Zn2CuMgO4 in #121, at 6 GPa by DFT (r2SCAN) => electronic density of states near the Fermi level (within about 0.2 eV) 0.579 states/eV per atom, spin polarisation of the electronic states near the Fermi level -99.90 %, highest spin magnetic moment among all atomic sites 0.602 Bohr magnetons
Al3Ni3Si in #166 by hybrid DFT (HSE06) => electronic density of states near the Fermi level (within about 0.2 eV) 0.246 states/eV per atom, G_VRH 86.84 GPa, E_VRH 220.4 GPa, elastic stiffness coefficient c11 298.8 GPa, elastic stiffness coefficient c12 109.9 GPa, elastic stiffness coefficient c13 82.10 GPa
Cr4Mn3Ru in Pmmm by DFT (r2SCAN) => electronic density of states near the Fermi level (within about 0.2 eV) 1.436 states/eV per atom
Ni2CuZn in Fm-3m, on the lattice of Ni2CuSn by DFT-LDA => electronic density of states near the Fermi level (within about 0.2 eV) 0.339 states/eV per atom, average vF 5.240 10⁵ m/s, highest spin magnetic moment among all atomic sites 0.000 Bohr magnetons
LaIrAs in I41md, -4.5% uniaxial strain along [100] by DFT (PBEsol) (remark: doubtful: the average over energy may be far from the value at the Fermi level itself, and can even change the other way) => electronic density of states near the Fermi level (within about 0.2 eV) 0.541 states/eV per atom
TlAu6La2 in #164, constrained to the La2Au6Al lattice by r2SCAN+rVV10+SOC => electronic density of states near the Fermi level (within about 0.2 eV) 0.419 states/eV per atom
NiBa2O2F2 in #139 by revTPSS => electronic density of states near the Fermi level (within about 0.2 eV) 0.300 states/eV per atom, spin polarisation of the electronic states near the Fermi level -67.09 %, highest spin magnetic moment among all atomic sites 0.963 Bohr magnetons
MoB in I41/amd, +3% uniaxial strain along [001] by HSEsol => electronic density of states near the Fermi level (within about 0.2 eV) 0.263 states/eV per atom, energy relative to the unstrained structure 14.20 meV/atom, uniaxial stress σ (positive in tension) 14.85 GPa